We ran perturbation theory (r2SCAN) on HgAg$_{2}$P$_{8}$ [P2$_{1}$/c, No. 14] (temperature: 300, bands: hse06, carriers: holes, doping: 19) and found that its electronic relative permittivity ε$_{el}$ provided to AMSET is 12.4. When NaBiTeSe [R-3m] is calculated with perturbation theory (r2SCAN), the electronic relative permittivity ε$_{el}$ provided to AMSET is 10.8.